{"formula": "Pd8Te", "sg": "I4/mmm", "xc": "r2SCAN", "theoretical E_gap [eV]": 0.00}